Q: What does r²SCAN+rVV10 give for hexafluoroacetylacetone (enol) adsorbed on bare AlN(10-10) (1.08 intact molecules per nm²) (remark: at best metastable, as a reacted form is lower in r2SCAN+rVV10)?
A: The shortest bond from adsorbate F to surface Al is 1.95 Å, the shortest bond from adsorbate O to surface Al is 1.79 Å, the shortest bond from adsorbate C to surface N is 1.50 Å, the shortest hydrogen bond donated by the adsorbate's O-H group, H···N distance is 1.73 Å, the largest C-F bond length change, adsorbed minus free molecule is 0.177 Å and the largest adsorption-induced change in C-C bond length is 0.145 Å.

Task: estimate the r²SCAN result for a substrate-free layer, 0.18 nm thick, parallel to the (111) plane of molybdenum (#229) (2-layer slab at 300 K, current in the [10$\bar{1}$] direction) (remark: not checked against measurements; magnetic here, unlike the bulk, perhaps spuriously).
Answer: width-normalised ballistic conductance for a chemical potential shift of -0.2 eV 0.000 G₀/nm, width-normalised ballistic conductance for a chemical potential shift of -0.1 eV 0.000 G₀/nm, width-normalised ballistic conductance for a chemical potential shift of +0.1 eV 0.000 G₀/nm and width-normalised ballistic conductance for a chemical potential shift of +0.2 eV 0.000 G₀/nm

Q: What does r²SCAN give for an O atom (bonded to 1 Ga and 2 Zn; 3.81 Å from the defect) at interstitial H (charge -1; as a hydroxyl; nearest metals Zn at 2.2 Å, Zn at 2.3 Å, In at 2.5 Å, Zn at 2.7 Å and Zn at 2.9 Å) in amorphous In-Ga-Zn oxide (In:Ga:Zn = 1:1:4) (remark: such values missed their lab check; a learned potential made the glass; metals trap two of the electrons, and in HSE06 such forms are almost never as stable as charge +1; includes a lasting rearrangement of the glass)?
A: The C_Q(¹⁷O) is 5.12 MHz and the asymmetry parameter of the nuclear quadrupole interaction is 0.52.

Task: estimate the a mean-field microkinetic model on r²SCAN+rVV10//rev-vdW-DF2 (worse than guessing on published processes) result for the Ir(CH$_2$CHCH$_2$)$_3$/SiH$_4$/H$_2$ thermal ALD process for IrSi on Si-terminated IrSi(011) (b < a < c) (doses: 10 Pa for 2 s then 100 Pa for 10 s then 100 Pa for 10 s, with 5 s purges) (remark: this model missed its lab check; growth from the precursor alone may be false; the model has no sink for the precursor's carbon, so any that stays limits growth; no growth of IrSi, with solid SiC favoured; that may be false, as this functional puts deposition too far uphill; not yet steady).
Answer: net Ir atom uptake per ALD cycle at 100 °C 0.00 atoms/nm² and net Si atom uptake per ALD cycle at 100 °C 0.00 atoms/nm²